Calculated properties

- aqueous cleavage of the Si-C bond of Si(OH)3-C2H5 (a cluster model of a low-k film, as made or after a plasma) by F⁻, 3 further explicit waters, etchant at 1 mol/L, associative path: r2SCAN-D4/SMD//B3LYP-D4 (remark: this method missed its lab check) effective activation Gibbs energy at 25 °C (maximum rise above the lowest preceding minimum, reactants included) 154.0 kJ mol⁻¹, log10 k (Eyring, per bond, k in s⁻¹, 25 °C, 1 M etchant) -14.2
- combined attack of HF(aq) and H3O⁺(aq) that cleaves the Si–N bond in silicon nitride modeled as the cluster Si(NH2)2(OH)-NHSiH3, 3 further explicit waters, etchant at 1 mol/L, its parts already together, an alternative to the lowest path found, associative path: ωB97M-V/C-PCM//B3LYP-D4 (remark: this method missed its lab check; ωB97M-V's Si-N barriers are far below those from measured etch rates) effective activation Gibbs energy at 25 °C (maximum rise above the lowest preceding minimum, reactants included) 40.5 kJ mol⁻¹
- wet-etch step in which aqueous F⁻ breaks the Si-Ge bond of the SiGe cluster model SiF3-GeH3, 3 further explicit waters, etchant at 1 mol/L, associative path: ωB97M-V/SMD//B3LYP-D4 (remark: this method missed its lab check; ωB97M-V's barriers for Ge and SiGe are far above those from measured etch rates) effective activation Gibbs energy at 25 °C (maximum rise above the lowest preceding minimum, reactants included) 51.3 kJ mol⁻¹, log10 k (Eyring, per bond, k in s⁻¹, 25 °C, 1 M etchant) 3.8
- oxidation of the Si–H bond in the silicon cluster model Si(SiH3)3–H by aqueous H2SO5, 3 further explicit waters, etchant at 1 mol/L, its parts already together, one-step oxidation: LC-ωPBE-D3(BJ)/SMD//B3LYP-D4 (remark: this method missed its lab check; B3LYP-D4 and ωB97M-V disagree, so the saddle may be misplaced) effective activation Gibbs energy at 25 °C (maximum rise above the lowest preceding minimum, reactants included) 157.3 kJ mol⁻¹, per-bond log10 TST rate (rate in s⁻¹) for 1 M preassociated etchant at T = 25 °C -14.8
- wet chemical oxidation of the Ge-Si bond in SiGe (cluster model Ge(SiH3)(OH)2-SiH3) by HO2⁻ in water, 2 further explicit waters, etchant at 1 mol/L, multistep oxidation: LC-ωPBE-D3(BJ)/SMD//B3LYP-D4 (remark: this method missed its lab check; another path, with a much lower barrier, may be taken instead; ωB97M-V's barriers for Ge and SiGe are far above those from measured etch rates) effective activation Gibbs energy at 25 °C (maximum rise above the lowest preceding minimum, reactants included) 62.9 kJ mol⁻¹, log10 k (Eyring, per bond, k in s⁻¹, 25 °C, 1 M etchant) 1.8
- the aqueous cleavage of the Al-O bond of AlF2(H2O)-OAl(OH)2(H2O) (a cluster model of Al2O3) by OH⁻, 3 further explicit waters, etchant at 1 mol/L, hydrolysis: PBE0-D3(BJ)/SMD//B3LYP-D4 (remark: this method missed its lab check; the metal has fewer neighbors than in many solids, so may react far more easily than its film; the metal may hold too few waters; ωB97M-V's barriers on metals are below measured ones; forms with a further bridge, which can be much lower, were left out) effective activation Gibbs energy at 25 °C (maximum rise above the lowest preceding minimum, reactants included) 20.7 kJ mol⁻¹, log10 k (Eyring, per bond, k in s⁻¹, 25 °C, 1 M etchant) 9.2
- the aqueous cleavage of the Al-O bond of AlF2(H2O)-OAl(OH)2(H2O) (a cluster model of Al2O3) by HF with H3O⁺, 3 further explicit waters, etchant at 1 mol/L, its parts already together, a path on which the metal first binds the new group: ωB97M-V/SMD//B3LYP-D4 (remark: this method missed its lab check; the metal has fewer neighbors than in many solids, so may react far more easily than its film; the metal may hold too few waters; ωB97M-V's barriers on metals are below measured ones; forms with a further bridge, which can be much lower, were left out) effective activation Gibbs energy at 25 °C (maximum rise above the lowest preceding minimum, reactants included) 37.5 kJ mol⁻¹, per-bond log10 TST rate (rate in s⁻¹) for 1 M preassociated etchant at T = 25 °C 6.2
- H3O⁺-assisted hydrolysis of Si(NH2)3–N(CH3)2 (a cluster mimicking SiCN) at the Si–N bond in water, 3 further explicit waters, etchant at 1 mol/L, associative path: ωB97M-V/SMD//B3LYP-D4 (remark: this method missed its lab check; probably overstates the barrier, as another protonated group would leave first; ωB97M-V's Si-N barriers are far below those from measured etch rates) effective activation Gibbs energy at 25 °C (maximum rise above the lowest preceding minimum, reactants included) 37.2 kJ mol⁻¹, log10 k (Eyring, per bond, k in s⁻¹, 25 °C, 1 M etchant) 6.3